Simulation summary

Ga-doped Ge (10^19.75 cm⁻³) grown at 900 °C / HSE with exchange set by host (25% Si, 33% Ge) (remark: an upper limit) / compensating charge density (log10 of the value in cm⁻³) 12
monoclinic K2ZrO4 in C2/c, #15 / r²SCAN / net magnetic moment μ 0.00 μ_B/atom
AlGa3N4 (wurtzite, doping 5E+16 cm⁻³, layer thickness 10 µm) / PBEsol / energy above the parent binary compounds 4.1 meV atom⁻¹
L12 GaPt3, (2 2 1) face / r²SCAN / surface energy 1.73 J/m^2
rhombohedral La3KP2Te2 in R-3m, #166, (0001) face, terminated at a different atomic plane / r2SCAN+rVV10 (remark: may be polar) / surface energy 0.92 J/m^2
KCu(OH)2 in P21/c / r2SCAN+rVV10 / density 2.91 g/cm³ / energy above the lowest-energy combination of other phases 79 meV atom⁻¹ / cohesive energy 3.66 eV atom⁻¹
tetragonal FeDySi in P4/nmm, #129 / PBEsol / formation energy per atom -0.70 eV atom⁻¹
orthorhombic In2PdLa in Cmcm, #63 / r²SCAN / density 8.27 g/cm³ / energy above the lowest-energy combination of other phases 5 meV atom⁻¹ / cohesive energy 3.98 eV atom⁻¹ / total density of states (TDOS) at E_F 0.79 per eV per atom